| formula | space group | system | method | near-Fermi-level density of states (DOS, window half-width ≈ 0.4 eV) [states/eV per atom] |
|---|---|---|---|---|
| rhombohedral V$_3$Cr$_4$ | R$\bar{3}$ | +1% [0001] uniaxial strain | AM05 | 0.879 |